First-principles data

At the r2SCAN+rVV10 level, the reaction N-Ga(NMe2)2* + NH3 → N-Ga(NH2)(NMe2)* + HNMe2 (co-reactant's ligand exchange; following N-H* + Ga(NMe2)3 → N-Ga(NMe2)2* + HNMe2; the grafted Ga is bonded to one NH and one NH2 of the surface) on GaN(10-10), with one NH2 on each top Ga and one H on each top N (0.99 nm² cell) (remark: this method missed its lab check on barriers; a higher saddle may lie on the way) shows an activation barrier (from the adsorbed state) of 0.80 eV, a transition-state energy (relative to the separated reactants) of 0.11 eV and a reverse barrier (from the adsorbed products) of 0.34 eV.

According to ωB97M-V//r2SCAN+rVV10, the reaction SiH4(g) + Cl* → SiH3* + HCl(g) (exchange with a surface group; the two bonds swap partners) at a surface Ge atom on chlorine-terminated Ge(110) surface (surface cell area 1.36 nm²) (remark: not checked against measurements; includes the strain of a crowded layer) has an activation barrier (from the adsorbed state) of 2.82 eV, a transition-state energy (relative to the separated reactants) of 2.62 eV and an overall barrier (largest rise from any state to a later one, desorption included) of 2.82 eV.